Simulation summary

PET-OMat-S (machine-learned potential) run on UPt₄Au (space group F4̄3m, No. 216) (remark: without LO-TO splitting) finished: highest phonon wavenumber at q = 0 (without LO–TO splitting) = 256 cm-1